orthorhombic LuSeI (Pmmn) / r2SCAN+D4, averaged at 300 K / average hole effective mass: 0.60 mₑ
tetragonal BaSrSn (P4/nmm) / r2SCAN+rVV10, averaged at 300 K / average hole effective mass: 0.44 mₑ
beta-gallium selenide (P6₃/mmc) / r2SCAN, averaged at 300 K / average hole effective mass: 0.34 mₑ [experiment: hole mass = 0.8 m_e (hexagonal, in the basal plane)]
ScTeBr (Pmmn) / r2SCAN, averaged at 300 K / average hole effective mass: 0.40 mₑ
tetragonal NaMn₂SbS (P4mm) / r2SCAN, averaged at 300 K / average hole effective mass: 0.48 mₑ
tetragonal CaMgGe₂N₄ (I-4) / r2SCAN, averaged at 300 K / average hole effective mass: 1.48 mₑ
Sr3Sc2O5I2 (Cmcm) / r2SCAN, without spin-orbit coupling, averaged at 300 K / average hole effective mass: 1.23 mₑ
double perovskite Ba₂ZnMoO₆ / a calculation of effective masses (r2SCAN on HSE06's structure, without spin-orbit coupling) / average hole effective mass: 1.03 mₑ / electron effective mass for density of states calculations: 3.38 mₑ / effective electron mass m_n* in the direction of lowest mass: 1.59 mₑ / heaviest principal electron mass: 1.59 mₑ / energy separation to the next conduction band at the CBM: 0.90 eV / hole density-of-states effective mass: 9.64 mₑ
monoclinic AlTeI (P2₁/c) / r2SCAN, averaged at 300 K / average hole effective mass: 1.49 mₑ
Ac3AlO6 (Cmc21) / r2SCAN, averaged at 300 K / average hole effective mass: 3.31 mₑ
LuI2Br (P-1) / r2SCAN+rVV10, averaged at 300 K / average hole effective mass: 1.86 mₑ
tetragonal Mg₂SnS₄ (I-4) / r2SCAN, averaged at 300 K / average hole effective mass: 1.69 mₑ
trigonal silver iodide (P-3m1) / r2SCAN+D4, averaged at 300 K / average hole effective mass: 2.14 mₑ
chalcopyrite magnesium silicon nitride / a calculation of effective masses (r2SCAN on HSE06's structure, without spin-orbit coupling) / average hole effective mass: 1.78 mₑ / electron effective mass for density of states calculations: 0.42 mₑ / effective electron mass m_n* in the direction of lowest mass: 0.39 mₑ / heaviest principal electron mass: 0.45 mₑ / energy separation to the next conduction band at the CBM: 0.88 eV / hole density-of-states effective mass: 4.41 mₑ
tetragonal Hg₂GeSe₄ (I-4) / r2SCAN, averaged at 300 K / average hole effective mass: 0.73 mₑ
NaSrP (P-62m) / a calculation of effective masses (r2SCAN on HSE06's structure, without spin-orbit coupling) / average hole effective mass: 0.53 mₑ / electron effective mass for density of states calculations: 0.41 mₑ / effective electron mass m_n* in the direction of lowest mass: 0.16 mₑ / heaviest principal electron mass: 0.80 mₑ / energy separation to the next conduction band at the CBM: 0.17 eV / hole density-of-states effective mass: 0.76 mₑ
hexagonal CaTiN₂ (P6₃/mmc) / r2SCAN+rVV10, averaged at 300 K / average hole effective mass: 0.71 mₑ
orthorhombic lead bromide iodide (Pnma) / r2SCAN+rVV10, averaged at 300 K / average hole effective mass: 1.57 mₑ
YInTeSe (R3m) / r2SCAN+rVV10, averaged at 300 K / average hole effective mass: 0.20 mₑ
orthorhombic antiperovskite Ca₃AsN / r2SCAN, without spin-orbit coupling, averaged at 300 K / average hole effective mass: 0.53 mₑ
wurtzite-derived zinc antimony nitride / a calculation of effective masses (r2SCAN on HSE06's structure, without spin-orbit coupling) / average hole effective mass: 1.55 mₑ / electron effective mass for density of states calculations: 0.10 mₑ / effective electron mass m_n* in the direction of lowest mass: 0.10 mₑ / heaviest principal electron mass: 0.13 mₑ / energy separation to the next conduction band at the CBM: 2.63 eV / hole density-of-states effective mass: 2.19 mₑ
trigonal hafnium diselenide (P-3m1) / a calculation of effective masses (r2SCAN on HSE06+D3's structure, without spin-orbit coupling) / average hole effective mass: 0.41 mₑ / electron effective mass for density of states calculations: 1.57 mₑ / effective electron mass m_n* in the direction of lowest mass: 0.37 mₑ / heaviest principal electron mass: 1.40 mₑ / energy separation to the next conduction band at the CBM: 3.00 eV / hole density-of-states effective mass: 0.84 mₑ
rhombohedral NaLaHgSe₃ (R3m) / r2SCAN+rVV10, averaged at 300 K / average hole effective mass: 1.07 mₑ
SrSnTeO6 (P312) / a calculation of effective masses (r2SCAN on HSE06's structure, without spin-orbit coupling) / average hole effective mass: 6.77 mₑ / electron effective mass for density of states calculations: 0.44 mₑ / effective electron mass m_n* in the direction of lowest mass: 0.40 mₑ / heaviest principal electron mass: 0.57 mₑ / energy separation to the next conduction band at the CBM: 3.18 eV / hole density-of-states effective mass: 10.02 mₑ
thortveitite-type cadmium pyroarsenate / r2SCAN, averaged at 300 K / average hole effective mass: 1.67 mₑ
Cu3Ga7S12 (P-4) / a calculation of effective masses (r2SCAN on HSE06+D3's structure, without spin-orbit coupling) / average hole effective mass: 1.25 mₑ / electron effective mass for density of states calculations: 0.23 mₑ / effective electron mass m_n* in the direction of lowest mass: 0.24 mₑ / heaviest principal electron mass: 0.25 mₑ / energy separation to the next conduction band at the CBM: 0.83 eV / hole density-of-states effective mass: 2.86 mₑ
orthorhombic CsBi₂CuS₄ (Cmc2₁) / r2SCAN+rVV10, averaged at 300 K / average hole effective mass: 1.67 mₑ
hexagonal ordered W₀.₅Mo₀.₅Te₂ (P-6m2) / r2SCAN, averaged at 300 K / average hole effective mass: 0.77 mₑ
2H-CdI2 (P-3m1) / r2SCAN+D4, averaged at 300 K / average hole effective mass: 0.96 mₑ
Mg2GeO4 (Fd-3m) / a calculation of effective masses (r2SCAN on HSE06's structure, without spin-orbit coupling) / average hole effective mass: 2.55 mₑ / electron effective mass for density of states calculations: 0.35 mₑ / effective electron mass m_n* in the direction of lowest mass: 0.36 mₑ / heaviest principal electron mass: 0.36 mₑ / energy separation to the next conduction band at the CBM: 1.50 eV / hole density-of-states effective mass: 8.22 mₑ
tetragonal NaScO₂ (I4₁/amd) / r2SCAN, averaged at 300 K / average hole effective mass: 2.54 mₑ
monoclinic Cd₂Ge₃O₈ (C2/m) / r2SCAN, averaged at 300 K / average hole effective mass: 2.21 mₑ